{"formula": "Si", "sg": "Fd-3m", "case": "Si vacancy at the 90° Shockley partial, Burgers vector 1/6⟨112⟩, line along ⟨110⟩, glide plane (111), core structure: glide set, with the single-period reconstruction, one defect per 15.4 Å of line", "xc": "r2SCAN", "remark": "not checked against measurements", "ε(+1/0) − E_VBM in the bulk [eV]": 0.03, "ε(0/-1) − E_VBM in the bulk [eV]": 0.56, "ε(-1/-2) − E_VBM in the bulk [eV]": 0.70}